When Pb-substituted perovskite BaTiO3 (1 Pb on Ba sites per 8 formula units) (space group R3m, zero stress, pseudocubic axes with a ≤ b ≤ c) is calculated with PBEsol (remark: not checked against measurements; the cell is polar, so this may be a frozen ferroelectric's response; includes local shifts around the defects), the ionic polarization from formal charges is 24.7 μC/cm².
We ran PBEsol on anatase-type TiO2 with Ti-site co-doping by 1 Y and 1 P per 16 formula units (stress-free Pm cell, most stable ordering found, in the frame of the ideal anatase cell with a ≤ b) (remark: not checked against measurements; the cell is polar, so this may be a frozen ferroelectric's response; includes local shifts around the defects) and found that its ionic polarization from formal charges is 5.8 μC/cm².
We ran PBEsol on perovskite BaZrO3 with 2 Na for Ba and 1 O vacancy in 8 formula units (lowest arrangement found, stress-free, space group Pmm2, pseudocubic axes a ≤ b ≤ c) (remark: not checked against measurements; the cell is polar, so this may be a frozen ferroelectric's response; includes local shifts around the defects) and found that its ionic polarization from formal charges is 3.4 μC/cm².
We ran LDA on anatase TiO2:Sc,Cl (1 Sc replacing Ti, 1 Cl replacing O, 16-formula-unit cell) (stress-free Pm cell, most stable ordering found, in the frame of the ideal anatase cell with a ≤ b) (remark: not checked against measurements; the cell is polar, so this may be a frozen ferroelectric's response; includes local shifts around the defects) and found that its ionic polarization from formal charges is 5.1 μC/cm².
When anatase TiO2 with 4 Ti replaced by V and 1 Ti vacancy per 16 f.u. (lowest-energy configuration found, zero stress, space group C2, axes of the ideal anatase cell with a ≤ b) is calculated with LDA (remark: not checked against measurements; the cell is polar, so this may be a frozen ferroelectric's response; includes local shifts around the defects), the ionic polarization from formal charges is 9.2 μC/cm².
We ran LDA on S-doped anatase TiO2 (1 S replacing O per 16 f.u.) (stress-free, space group Pm, the ideal anatase cell's axes a ≤ b) (remark: not checked against measurements; functionals give different space groups; the cell is polar, so this may be a frozen ferroelectric's response; includes local shifts around the defects) and found that its ionic polarization from formal charges is 8.0 μC/cm².
We ran LDA on BaTiO3 in the perovskite structure with 1 La and 1 Ga substituting for Ba and Ti, respectively, per 8 f.u. (single SQS, zero stress, space group R3m, pseudocubic axes a ≤ b ≤ c) (remark: not checked against measurements; the cell is polar, so this may be a frozen ferroelectric's response; includes local shifts around the defects) and found that its ionic polarization from formal charges is 11.0 μC/cm².
We ran LDA on (Ga, Cl) co-doped rutile TiO2 with 1 Ga replacing Ti and 1 Cl replacing O in 16 formula units (lowest-energy arrangement identified, zero stress, space group Cm (No. 8), axes of the ideal rutile cell with a ≤ b) (remark: not checked against measurements; the rutile cell can't hold a distortion that may lower it; the cell is polar, so this may be a frozen ferroelectric's response; undoped rutile TiO2 comes out much too soft; includes local shifts around the defects) and found that its ionic polarization from formal charges is 15.4 μC/cm².